Calculations on theta-Al2O3 (C2/m, no. 12) (applied [100]–[010] shear of +3.38%) with WC (remark: doubtful: the differences between the cells may be largely numerical noise or rounding) yield an effective mass of electrons of 0.38 mₑ.
Calculations on rhombohedral Pb3CdSnTe5 (R3m, no. 160) (+1.6% isotropic strain within the (0001) plane) with TPSSh yield a calculated min. direct gap of 1.013 eV.
Calculations on orthorhombic CaTiN2 (Pmmn, no. 59) with DD-r2SCANH yield a calculated min. direct gap of 1.750 eV.
With BEEF-vdW, we obtain for rhombohedral Mo3PtS4Te4 (R3m, no. 160) a calculated energy band gap of 0.00 eV.
With DFT-r2SCAN, we obtain for monoclinic NbMoRu2Co2 (Cm, no. 8) (-1.5% isotropic strain within the (001) plane) an atomic volume of 13.2 Å³/atom.
Calculations on A-type Y2O3 (P-3m1, no. 164) (-1.2% [1-100] uniaxial strain) with DFT-HSE06 yield a cell length a of 3.620 Å, a c-axis length of 5.852 Å, a crystal density of 5.589 g/cm³, a mean distance to the closest neighbouring atom of 2.251 Å, a minimum first-shell coordination distance d_min of Y of 2.187 Å and a d_max from Y to its first coordination shell of 2.586 Å. In experiments on unstrained Y2O3 (Ia-3), the density is 5.01 g/cm³ (298 K).
Calculations on monoclinic BaCuIn (C2/m, no. 12) with PET-OMat-S (machine-learned potential) yield a shear modulus (VRH average) of 16.02 GPa, a Hill-averaged Young's modulus of 41.25 GPa, a ν_VRH of 0.288, a speed of sound (longitudinal, polycrystalline) of 3.000 km s⁻¹, a transverse wave speed cT in a polycrystalline solid of 1.638 km s⁻¹ and a ΘD (elastic) of 176.5 K.
Calculations on tetragonal Pd6AuPt (P4/mmm, no. 123) with DFT-PBEsol yield a K0 of 211 GPa.